Calculated properties

[r2SCAN] RuSi (Pm-3m), in shear on (110) along [1-10], other stresses relaxed (remark: past the first instability in r2SCAN): shortest Ru–Ru bond length at peak stress among bonds present in the unstrained crystal = 2.74 Å, longest Ru–Ru bond length at peak stress (bonds as defined in the unstrained crystal) = 3.19 Å, shortest Si–Si bond length at peak stress among bonds present in the unstrained crystal = 2.74 Å, longest Si–Si bond length at peak stress (bonds as defined in the unstrained crystal) = 3.19 Å, d_min(Ru–Si) at peak stress (neighbor pairs of the unstrained lattice) = 2.5 Å, longest Ru-Si distance at maximum stress among pairs that are neighbours in the undeformed lattice = 2.59 Å